First-principles data

r²SCAN molecular dynamics predicts that the recoil ejection of H from the surface of dimerized Si₀.₅Ge₀.₅(100) (2×1) precovered with one H per dimer atom and loaded with an additional 1.6 HF per nm² (momentum imparted along the outward normal to the topmost atom, H, held to the surface by 1 H-Ge bond, 1.22 nm² surface cell at 0 K) (remark: not checked against measurements) has an outward kinetic energy left to the H once it has escaped (estimated after a recoil of 3.326 eV) of 0.09 eV and an outward kinetic energy left to the H once it has escaped (estimated after a recoil of 4.741 eV) of 1.53 eV. r²SCAN molecular dynamics gives the recoil ejection of H from the surface of (100) silicon substrate, originally bare with buckled dimers in a p(2×2) pattern, that has taken up 1.7 × 10¹⁴ H atoms cm⁻² (momentum imparted along the outward normal to the topmost atom, H, held to the surface by 1 H-Si bond, 1.18 nm² surface cell at 0 K) (remark: not checked against measurements) an outward kinetic energy left to the H once it has escaped (estimated after a recoil of 3.689 eV) of 0.09 eV and an outward kinetic energy left to the H once it has escaped (estimated after a recoil of 5.189 eV) of 1.64 eV.